crystal; space group; system; theory; remark; result; experiment
plumbic oxide (PbO₂); #87; -; hybrid DFT (HSE06); -; calculated band gap 1.4 eV; PbO2 (β, P42/mnm): optical gap = 1.7 eV
C3 Fe1 S6 Ta6; #12; -; DFT (LDA); doubtful: it includes the strain energy of another functional's geometry; energy of formation -1.0 eV per atom; -
Ni2 Rh1 Zr5; #115; -; SevenNet-0 (machine-learned potential); -; energy of formation -0.2 eV per atom; -
mercuric tungstate (HgWO₄); #88; -; hybrid DFT (HSE06); -; energy of formation -1.5 eV per atom; HgWO4 (C2/c): formation enthalpy = -937 kJ/mol (298 K)
Hf1 Ir1 Mn1 Rh1; #111; -; SCAN+rVV10; -; net moment 1.2 μB per atom; -
Ag1 Au1; #11; -; EAM (force field); -; bulk modulus 132 GPa; -
Sc2OsAg; P4/mmm; -; SevenNet-0 (machine-learned potential); -; volume 19 Å³ per atom; -
C₂H₈N₄O₃; #14; at 1.5 GPa; TASK; doubtful; hole mass (harmonic mean over directions) 3.748 m_e; -
Cl6 Cs2 Na1 Tb1; #225; -; hybrid DFT (HSE06); -; volume 32 Å³ per atom; -
In3 Mn1 Ni2; #123; -; DFT-PBEsol; -; volume 15 Å³ per atom; -
Co5 Pd1 Pt2; #160; on the lattice of Co5PdNi2; DFT (r2SCAN); -; "density of states within about 0.2 eV of the Fermi level 0.833 states/eV per atom; spin polarisation near the Fermi level -57.06 %; largest spin moment on one atom 1.996 μB"; -
C14 TaCo2; P63/mmc; +1% biaxial strain in the (0001) plane; WC; -; density of states within about 0.4 eV of the Fermi level 1.450 states/eV per atom; -
chalcopyrite zinc tin diphosphide; -; +1% biaxial strain in the (110) plane; hybrid DFT (HSE06); -; strain normal to the (110) plane -0.548 %; -
Bi2 Sb1 Se4; #74; -; GFN1-xTB (tight binding); doubtful: it relaxed to a cell whose proportions differ from the given one's by over 8%; lowest optical phonon at the zone centre (negative if imaginary) -86.73 cm⁻¹; -
stannic sulfide (SnS₂); #227; +1.2% shear strain between [001] and [110]; DFT-PBEsol; -; mean electron mass 0.40 electron masses; -
Co1 Ir5 Ta2; #38; -; PET-OMat-S (machine-learned potential); -; volume 15 Å³ per atom; -
InGaSTe; Ima2; -; DFT (r2SCAN); -; calculated band gap 0.7 eV; -
Cr1 Ti1 V2; #123; -; DFT (r2SCAN); -; elastic Debye temperature 331.0 K; -
Ba1 In1 O6 Sr1 V1; #216; -; PET-OMat-S (machine-learned potential); -; bulk modulus 142 GPa; -
Bi1 S2 Sc3; #71; -; DFT (r2SCAN); -; density of states within about 0.2 eV of the Fermi level 0.499 states/eV per atom; -
PtRhNiAl3; P4mm; -; SCAN+rVV10; -; calculated band gap 0.0 eV; -
Bi3 In1 S6; #166; R-3m order with 17% unlike pairs; PET-OMat-S+D3(BJ) (machine-learned potential); -; volume 25 Å³ per atom; -
lithium bismuthate (LiBiO₃); #161; -; DFT (r2SCAN); -; calculated smallest direct gap 1.155 eV; LiBiO3 (Pccn): band gap = 1.63 eV
TiV5Cr2; I4/mmm; -; DFT (r2SCAN); doubtful: a missing or small moment may come from starting with too little spin, or none; volume 13 Å³ per atom; -